DFT results

ZrK₂Cl₄Br₂ (I4/m) | DFT (r2SCAN) (remark: doubtful) | electron effective mass m*: 2.25 m_e
GaCuPdO₄ (Imma), neutral palladium vacancy (V_{Pd}), 28 atoms/cell | PBEsol+SOC (remark: doubtful: the run may have ended in a false, metastable or unconverged electronic or spin state) | M_tot per cell: 0.011 Bohr magnetons | maximum spin magnetic moment on a single atom: 0.026 Bohr magnetons
Zr₂S₃ (112̄0) surface (R3̄), 9.2 Å thin film | DFT (PBEsol) | surface energy σ: 0.9 J/m²
SrCu2O2 (I41/amd), Se substituting for O, 1 in 20 | DFT (PBEsol) | substitution energy: 2.4 eV
RhIr₄ (R3̄m), neutral antisite rhodium on the iridium sublattice (Rh_{Ir}) (next to 9 Ir and 3 Rh), 35-atom cell, Rh-rich growth conditions | DFT (r2SCAN) | defect formation enthalpy ΔHf: -0.1 eV
K2NbCl2Br4 (C2/m) | PBEsol+DMFT | largest screened d-shell local moment in the paramagnetic phase: 0.931 Bohr magnetons | maximum short-time (τ = 0) d-shell moment: 1.641 Bohr magnetons
HgCdMg₂Se₄ (010) surface (Cm), 4.3 Å thin film | hybrid DFT (HSE06) | calculated lowest direct bandgap: 3.052 eV
Hg₂MgSSe₂ (Cmc2₁) | hybrid DFT (HSE06) | unit cell dimension a: 12.76 Å | b-axis length: 7.342 Å | cell length c: 6.941 Å | ρ: 6.288 g/cc | mean nearest-neighbor separation: 2.538 Å | shortest interatomic distance: 2.451 Å
Sn₂MnY₆ (P6̄2m) | DFT (PBEsol) | total magnetic moment per atom: 0.0 Bohr magnetons per atom
Cu₃Pd₃Cr (0001) surface (P6₃/m), 6.6 Å thin film | DFT (r2SCAN) (remark: not the ground state) | electronic density of states near the Fermi level (within about 0.2 eV): 0.660 states/eV per atom | spin polarization P close to the Fermi level: 57.82 % | maximum spin magnetic moment on a single atom: 3.683 Bohr magnetons
Pd₅Fe₃ (Cmmm), neutral antisite palladium on the iron sublattice (Pd_{Fe}) (next to 2 Fe and 10 Pd), 32 atoms/cell | DFT (r2SCAN) | electronic density of states near the Fermi level (within about 0.4 eV): 0.682 states/eV per atom | spin polarization P close to the Fermi level: -60.34 % | M_tot per cell: 43.13 Bohr magnetons | maximum spin magnetic moment on a single atom: 3.489 Bohr magnetons
Ru₆Ta₅Zr (001) surface (P2/m), 13.6 Å thin film | HISS | electronic density of states near the Fermi level (within about 0.2 eV): 0.432 states/eV per atom
AlCo₂W (110) surface (P4/mmm), 5.7 Å thin film | SOGGA | electronic density of states near the Fermi level (within about 0.2 eV): 0.921 states/eV per atom
UNa₄O₅ (I4/m), neutral sodium self-interstitial (Naᵢ), 40-site supercell, all Δμ = 0 relative to the elemental phases | hybrid DFT (HSE06) (remark: doubtful: it includes the strain energy of another functional's geometry) | defect formation enthalpy ΔHf: 1.4 eV
SnAuScS₂Se (010) surface (Cmcm), 7.0 Å thin film | vdW-DF2 (remark: doubtful: it includes the strain energy of another functional's geometry) | surface energy σ: 0.2 J/m²
CuFe₄Hf₅ (P4/mmm) | DFT (PBEsol) | atomic volume: 15 Å³/atom
Co₅Ir₂ (R3̄m) | PBEsol+DMFT | largest screened d-shell local moment in the paramagnetic phase: 0.795 Bohr magnetons | maximum short-time (τ = 0) d-shell moment: 1.632 Bohr magnetons | effective mass enhancement: 1.955
Ni₄Co₄Mn (100) surface (I4/mmm), 3.7 Å thin film | DFT (PBEsol) | electronic density of states near the Fermi level (within about 0.2 eV): 1.262 states/eV per atom | spin polarization P close to the Fermi level: -55.48 % | maximum spin magnetic moment on a single atom: 3.003 Bohr magnetons
MoTa₃As₄P₄ (Cm), neutral arsenic vacancy (V_{As}) (site 2 of 4), 36-site supercell, all Δμ = 0 relative to the elemental phases | DFT (PBEsol) | defect formation enthalpy ΔHf: 1.6 eV
NbVW2 (F-43m), Fe substituting for W (next to 4 V and 4 W), 6.25% Fe | DFT (r2SCAN) | unit cell dimension a: 6.286 Å | mean distance between the dopant and its 8 nearest neighbours: 2.688 Å | change in average atomic volume: -1.054 %
MgCdZn4O6 (C2/m), (100) surface, 19.5 Å film | WC | ionization potential: 5.4 eV
Ba3MgGe2 (Ibam), (010) surface, 15.3 Å film | hybrid DFT (HSE06) | mean nearest-neighbor separation: 3.091 Å | z_max − z_min of the slab's atomic positions: 12.99 Å | shortest interatomic distance: 2.904 Å
SrTeF₆ (010) surface (C2/m), 9.5 Å thin film | DFT-LDA (remark: doubtful: it includes the strain energy of another functional's geometry) | surface energy σ: 0.7 J/m²
AlMoWTi (110) surface (F4̄3m), 8.8 Å thin film | r2SCAN+SOC | E_vac − EF: 4.6 eV